## (-111)-oriented monoclinic ZrO2 after surface hydroxylation (4.5 × 10¹⁴ OH/cm² in bridging sites), surface Zr atom (bonded to 6 O, and to S of the adsorbate; 1.2 Å below the adsorbate-free surface's top heavy atom) beside reacted PhSH (split into C6H5S (on Zr) and H (on O)), adsorbed at an areal density of 0.75/nm²
PBEsol ΔSCF on r2SCAN+rVV10 geometries results
remark: its lab check passed, but had no case like this; its calibration, in a metal, may not carry over; other products may be lower; less sure for a transition metal in a compound
binding energy E_b of the zirconium 3d5/2 level with respect to the vacuum level of the surface without adsorbates (calibrated to one measured line): 185.77 eV